Simulation summary

Compound & Case & Functional & Total net Bader charge summed over the adsorbate atoms [e] & ΔWF on adsorption [eV] & Upper end of the adsorbate's harmonic vibrational spectrum [cm-1] \\
\hline
Ru(tmm)(CO)3 adsorbed on Ru(0001) precovered with 7.5 CO per nm² & 1.59 nm² cell, tmm: trimethylenemethane & rev-vdW-DF2 & -0.63 & -0.41 & 3154 \\
Ir(hfac)(CO)2 adsorbed on Ir(111) precovered with 15.5 Zn per nm² & 1.61 nm² cell, hfac: hexafluoroacetylacetonate & rev-vdW-DF2 & -1.47 & 0.56 & 3099 \\